DFT results

1. Al₃Sc (scandium trialuminide) (Pm3̄m, #221), Zr_Sc defect, chemical-potential range limited by precipitation of the pure elements or by vacancies forming spontaneously, without other compounds as competing phases: optB86b-vdW on r2SCAN geometries (remark: not checked against measurements) defect formation energy of dissolved Zr, Al-rich chemical potentials, bulk Zr reference -1.97 eV, defect formation energy of dissolved Zr, Sc-rich chemical potentials, bulk Zr reference -0.05 eV
2. InGaZnO₄ (indium gallium zinc oxide) (P2/m, #10), Hf_In-Li_Zn, Ga and Zn ordered in rows, charge +1, spin 1/2, on the In site with 6 O at a mean 2.19 Å, about C1 symmetry, nucleus: Ga with 5 O at 1.86 to 2.11 Å, 1.97 Å from the atom with the most spin, the higher in isotropic coupling's size of 2 such: DFT-HSE06 ⁶⁹Ga quadrupolar coupling constant CQ 22.1 MHz, asymmetry parameter of the electric-field-gradient (EFG) tensor 0.50, N↑ − N↓ in the atom's Voronoi cell -0.010 electrons, atomic s spin population ρs (PAW sphere) -0.004 electrons, Np↑ − Np↓ in the atom's PAW sphere -0.009 electrons, integrated d spin density inside the atomic PAW sphere -0.001 electrons
3. wurtzite GaN (P63mc), S on N's site next to a vacancy of Ga, charge 0, spin 1, about C1 symmetry, nucleus: Ga with 4 N at 1.92 to 1.95 Å, 1.93 Å from the atom with the most spin: DFT-HSE06 ⁶⁹Ga quadrupolar coupling constant CQ 12.1 MHz, asymmetry parameter of the electric-field-gradient (EFG) tensor 0.70, N↑ − N↓ in the atom's Voronoi cell -0.004 electrons, atomic s spin population ρs (PAW sphere) -0.006 electrons, Np↑ − Np↓ in the atom's PAW sphere -0.011 electrons, integrated d spin density inside the atomic PAW sphere 0.009 electrons
4. reaction H₂O* → OH* + H* on Rh(111) precovered with 1.3 hfac per nm², 1.57 nm² cell, hfac: hexafluoroacetylacetonate: harmonic transition-state theory on rev-vdW-DF2 (remark: this method missed its lab check on clean surfaces' barriers; any barrier to entering the layer is left out) log10 of the reactive sticking coefficient at 300 °C, neglecting site blocking by the layer -3.9
5. bare Ru(0001), C atom (bonded to 3 H and Hf, and to 2 Ru of the surface) of intact adsorbed HfCp2Me2, coverage 0.99 per nm²: r2SCAN+rVV10 (remark: partly dissociated, with a bond stretched by over 18%) shortest C–H bond length 1.11 Å, longest C-H bond distance 1.15 Å, C-Hf bond distance 2.57 Å, shortest adsorbate–surface C–Ru distance 2.17 Å, largest C(adsorbate)–Ru(surface) bond distance 2.45 Å, height above the topmost non-hydrogen atom of the adsorbate-free surface 1.9 Å
6. amorphous In-Zn oxide (In:Zn = 1:5), O atom (bonded to 1 In and 3 Zn; 3.22 Å from the defect) at interstitial H (charge -1; as H on metal; nearest metals Zn at 1.6 Å, Zn at 1.6 Å, Zn at 2.6 Å, Zn at 2.7 Å and Zn at 2.9 Å): DFT-r2SCAN (remark: such values missed their lab check; a learned potential made the glass; the structure isn't a minimum in HSE06; usually not the lowest form at this charge; includes a lasting rearrangement of the glass) nuclear quadrupole coupling constant C_Q of ¹⁷O -2.19 MHz, EFG tensor asymmetry 0.40
7. amorphous Ga-Zn oxide (Ga:Zn = 2:1), O atom (bonded to 3 Ga at 1.78 to 1.96 Å), defect-free, quenched sample 8: HSE06 on r2SCAN geometries (remark: such values missed their lab check; a learned potential made the glass) nuclear quadrupole coupling constant C_Q of ¹⁷O 5.11 MHz
8. pristine RuO₂(110), ordered monolayer of the carboxylic acid C19H38O2 (R-COOH → RCOO* + H*, R = octadecyl, H* on a surface anion), areal density 3.4 nm⁻², 2-molecule supercell: rev-vdW-DF2 (remark: this kind of calculation missed its lab check; r2SCAN+rVV10's magnetism here may be an artefact; such tilts were far too large; without spin, though the layer may be magnetic) average tail tilt angle from the surface normal 53.5 degrees
9. InAlP₂ (P4̄m2, #115), Ag_Al defect, optimal growth conditions for doping, Ag at 0 eV and Al at -1.42 eV on a chemical-potential scale where the pure elements are 0: r2SCAN with HSE06 band edges (remark: not checked against measurements) E_form at the VBM (q = +2) 2.34 eV, E_form at the VBM (q = 0) 2.06 eV, E_form at the VBM (q = -2) 3.79 eV
10. Al3≡N• dangling bond near the Al₂O₃/Al₀.₂₅Ga₀.₇₅N(0001) interface, 1.1 Å into the Al0.25Ga0.75N from interface 2, the N face, (000-1), of Al0.25Ga0.75N against Al2O3, total charge 0, reaction: N-H + H′2 → N-H′ + HH′: RPBE (remark: one path at one site in one model; not checked against measurements) initial-state energy relative to the isolated neutral passivated site and gas-phase H₂ 1.47 eV, relative energy of the transition structure (zero: neutral passivated defect alone + gaseous H₂) 3.32 eV, E_final − [E(isolated neutral passivated site) + E(H₂, gas)] 1.46 eV
11. the reaction AlH(CH3)2* → AlH(CH3)* + CH3* on Al/Ni-terminated NiAl(110) precovered with 3.0 (EtCp) per nm², 1.64 nm² cell: r2SCAN+rVV10//rev-vdW-DF2 (remark: the same calculation in rev-vdW-DF2 missed its lab check on clean surfaces' barriers; an adsorbed state may be short-lived; the saddle has no imaginary mode on a rigid slab) reverse activation barrier from the separately adsorbed products 0.26 eV
12. Zr adatom on a free-standing 1T-TiS₂ monolayer containing a single top-layer S vacancy: RPBE on r2SCAN+rVV10 geometries (remark: the same calculation in r2SCAN+rVV10 missed its lab check; the atom pulls one of the sheet's from its place; a lower state that displaces an atom of the sheet isn't counted) E_ads at the most favorable site, referenced to the isolated atom, positive for binding 5.90 eV, ΔE_min (ref. adatom on pristine sheet) 0.27 eV
13. baddeleyite-type hafnium(IV) oxide, Mg_Hf-W_Hf, charge -1, spin 1/2, about C1 symmetry, nucleus: W with 7 O at 1.86 to 2.22 Å, part of the defect and with the most spin: r2SCAN on HSE06 geometries N↑ − N↓ in the atom's Voronoi cell 0.742 electrons
14. EtOH adsorbed on α-quartz SiO2(10-10) with 7.6 vicinal silanols per nm², molecular adsorbate, areal density 0.76 nm⁻²: ωB97M-V//r2SCAN+rVV10 (remark: the same calculation in r2SCAN+rVV10 missed its lab check) Ead (negative values indicate attraction to the surface) -0.75 eV
15. MoS2, recoiling Mo atom, 2H polytype, bonded to 6 S, 150-atom cell at 0 K, at r2SCAN+rVV10's lattice, kicked about 3° off [-1010], 38° from pointing at a bonded neighbour, on a line that passes 1.5 Å from the S atom 1.9 Å ahead: r2SCAN molecular dynamics maximum excursion d_max of the primary knock-on atom (PKA) following a recoil of 6.91 eV 0.77 Å, maximum excursion d_max of the primary knock-on atom (PKA) following a recoil of 11.9 eV 1.09 Å, maximum excursion d_max of the primary knock-on atom (PKA) following a recoil of 17.2 eV 1.34 Å, maximum excursion d_max of the primary knock-on atom (PKA) following a recoil of 20.6 eV 1.48 Å, maximum excursion d_max of the primary knock-on atom (PKA) following a recoil of 24.8 eV 1.66 Å, maximum excursion d_max of the primary knock-on atom (PKA) following a recoil of 29.7 eV 2.55 Å
16. hafnon (hafnium(IV) silicate), P_Si-Si_Hf, defect charge of -1: DFT-r2SCAN (remark: such values missed their lab check, which had only other elements) ΔEB(Hf 4f) w.r.t. perfect bulk (initial-state approx., 1 atom, 2.8 Å from defect center) -0.39 eV, ΔEB(Hf 4f) w.r.t. perfect bulk (initial-state approx., 1 atom, 3.7 Å from defect center) -0.79 eV, ΔEB(Hf 4f) w.r.t. perfect bulk (initial-state approx., 1 atom, 4.2 Å from defect center) -0.06 eV
17. WS₂ (tungsten(IV) sulfide), W PKA, 2H polytype, 6-fold S-coordinated, 150-atom supercell at 0 K, r2SCAN+rVV10 lattice constants, recoil along [-0.32 1 -0.68 -0.47], 16° from the nearest bond direction, impact parameter 0.7 Å to the S atom 2.3 Å ahead, single trajectory at a 18.8 eV recoil: RPBE on r2SCAN geometries (remark: not checked against measurements) stored energy of the relaxed damage 9.41 eV
18. W on Ga's site near the interface of amorphous Al2O3 on β-Ga2O3(-201), interface 1, 0.3 Å deep in β-Ga₂O₃: DFT-r2SCAN (remark: one site in one model; one charge is only metastable) (+1/0) trap energy level above the β-Ga₂O₃ valence band (ET − EV) 3.76 eV
19. bilayer WSSe in AbA/AbA stacking with the S planes facing (bottom layer Se-W-S, top layer S-W-Se, read upward), out-of-plane pressure of 1 GPa, stacking labeled bottom to top, anions in uppercase: DFT (LDA) (remark: not checked against measurements) enthalpy relative to AbA BcB stacking 110.12 meV per unit cell, interlayer spacing d (between the facing atomic planes) 3.478 Å
20. Nb_Ti in TiSi₂(131) (C54 phase, Si/Ti termination, site depth 0.6 Å), unit cell with a < b < c: rev-vdW-DF2 height of Nb relative to the top atomic plane of the clean surface -0.63 Å, Nb offset from the lattice site 0.02 Å, nearest Nb–Si separation 2.55 Å, nearest Nb–Ti separation 3.16 Å, q_Bader(Nb) 0.70 e, maximum displacement of the host atoms 0.06 Å
21. ZrN (zirconium(III) nitride) (Fm3̄m, #225), [110] tensile deformation with full transverse and shear relaxation: RPBE true stress at 1% elongation 3.20 GPa, true stress at 2.5% elongation 7.78 GPa, true stress at 5% elongation 14.8 GPa, true stress at 7.5% elongation 20.9 GPa, true stress at 10% elongation 26.4 GPa, true stress at 12.5% elongation 30.7 GPa
22. pristine Pt(111), Al atom (in C2H5Al; bonded to C, and to 3 Pt of the surface) of reacted AlEt3 (split into C2H5Al (on Pt) and 2 × C2H5 (on Pt)), adsorbed at a surface density of 0.94 × 10¹⁴ per cm²: PBEsol ΔSCF on r2SCAN+rVV10 geometries (remark: not checked against measurements; other products may be lower) core-level Al 2p3/2 binding-energy shift (relative to Al bonded to 3 C in gaseous AlEt3, after adding the adsorbate-free surface's work function) -0.70 eV
23. an As dangling bond (backed by one As, one Ga and one In) with added SH near the interface of Al2O3 on As-terminated In0.5Ga0.5As(001), 0.9 Å into the In0.5Ga0.5As from interface 1, the upper As-terminated (001) face of In0.5Ga0.5As against Al2O3: DFT-r2SCAN (remark: one site in one model; the passivant also bonds to other atoms; this method missed its lab check) S–H bond length in charge state 0 1.360 Å, harmonic S-H stretch wavenumber, charge state 0 2414 cm-1, anharmonic ν̃(S–H) stretch, charge state 0 2222 cm-1, harmonic S–D stretching frequency, charge state 0 1734 cm-1, anharmonic S-D stretch wavenumber at charge state 0 1636 cm-1
24. amorphous In-Ga-Zn oxide (In:Ga:Zn = 3:2:1), Zn atom (bonded to 4 O; 2.10 Å from the defect) at an O vacancy (charge +2; the missing O was bonded to 1 In, 1 Ga and 1 Zn; nearest metals Ga at 2.1 Å, Zn at 2.1 Å, In at 2.2 Å, Ga at 3.1 Å and Ga at 3.3 Å): DFT-r2SCAN (remark: such values missed their lab check; a learned potential made the glass) ⁶⁷Zn C_Q 23.6 MHz, EFG tensor asymmetry 0.87
25. hydroxylated wurtzite ZnO(0001) with a bridging OH density of 5.6 × 10¹⁴ cm⁻², C atom (in C2H5; bonded to 2 H and C, and to Zn of the surface) of reacted GaEt3 (split into C4H10Ga (on O) and C2H5 (on Zn)), adsorbed at a surface density of 0.92 × 10¹⁴ per cm²: PBEsol ΔSCF on r2SCAN+rVV10 geometries (remark: its lab check passed, but had no case like this; the slab has an unscreened polarization field; the slab's own field lowers the top's lines by roughly 0.2 eV against the substrate's; other products may be lower) C 1s core-level binding energy (CLBE, from the surface's pre-adsorption vacuum level, aligned to one measured peak) 286.45 eV
26. antipolar orthorhombic Pbca HfO₂ with a barium cation fraction of 6.25% and a compensating oxygen-vacancy concentration of 3.12% of O sites, epitaxially strained to the (001) plane of the polar phase at +2% biaxial strain, in its own lowest-energy orientation, single Hf₃₀Ba₂O₆₂ SQS: DFT (LDA) (remark: not checked against measurements) energy difference from the polar Pca2_1 film, E − E_film(Pca2_1) -43.0 meV per formula unit
27. cubic diamond (carbon), O_C-Sn_C, charge state +1, total spin 1/2, point group approx. Cs: r2SCAN on HSE06 geometries net spin magnetization summed over all C sites 0.90 electrons, net spin magnetization summed over all O sites 0.08 electrons, net spin magnetization summed over all Sn sites 0.01 electrons
28. a single Na adatom on bare Si(100), with buckled dimers (p(2×2)): transition-state theory on rev-vdW-DF2 with r2SCAN+rVV10's prefactor (remark: the same calculation in r2SCAN+rVV10 missed its lab check on barriers; the search for paths was incomplete; probably depends on the cell's size; the prefactor is assumed, and may be tenfold off) hop frequency per pathway in the easiest direction at 25 °C 1.5e+09 s⁻¹, hop frequency per pathway in the easiest direction at 100 °C 5.7e+09 s⁻¹, hop frequency per pathway in the easiest direction at 250 °C 2.7e+10 s⁻¹
29. amorphous indium gallium oxide with an atomic In:Ga ratio of 3:1, O atom (bonded to 2 In and 1 Ga; 3.43 Å from the defect) at an O vacancy (charge 0; the missing O was bonded to 3 In; nearest metals In at 1.6 Å, In at 1.8 Å, In at 2.3 Å, Ga at 3.6 Å and In at 3.8 Å): LAK on r2SCAN geometries (remark: such values missed their lab check; a learned potential made the glass; the sign means little, as η is near 1) nuclear quadrupole coupling constant C_Q of ¹⁷O -3.68 MHz
30. pristine Co(0001), C atom (in CH3; bonded to 3 H, and to 3 Co of the surface) of the adsorbed product of the step NMe2* → NMe* + CH3* (earlier: NMe2 is adsorbed alone), adsorbed at a surface density of 1.19 × 10¹⁴ per cm²: r2SCAN ΔSCF on r2SCAN+rVV10 geometries (remark: not checked against measurements; the product may have lower forms) core-level C 1s binding-energy shift (relative to C bonded to 3 H and N in gaseous HNMe2, after adding the adsorbate-free surface's work function) -2.58 eV, initial-state part of the C 1s shift (relative to C bonded to 3 H and N in gaseous HNMe2, after adding the adsorbate-free surface's work function) 1.14 eV, final-state (screening) part of the C 1s shift (relative to C bonded to 3 H and N in gaseous HNMe2, after adding the adsorbate-free surface's work function) -3.72 eV
31. hexagonal boron nitride, Mg_B-Hᵢ, q = +1, S = 1/2, approximately C1 symmetry, experimental lattice: r2SCAN on HSE06 geometries net spin magnetization summed over all B sites 0.01 electrons, net spin magnetization summed over all H sites 0.01 electrons, net spin magnetization summed over all Mg sites 0.00 electrons, net spin magnetization summed over all N sites 0.98 electrons
32. a single Fe adatom at a B step (with a triangular microfacet) of Ir(111): transition-state theory on r2SCAN+rVV10 (remark: this method missed its lab check on barriers; the prefactor is assumed, and may be tenfold off) exchange rate per path for step descent at 25 °C 0.24 s⁻¹, exchange rate per path for step descent at 100 °C 100 s⁻¹, exchange rate per path for step descent at 250 °C 100000 s⁻¹, exchange rate per path for step descent at 400 °C 4.7e+06 s⁻¹